DFT results

compound  space group  theory  net magnetization [μB/atom]
Rb2Fe(SO4)2·6H2O  P21/c  r²SCAN+U  0.13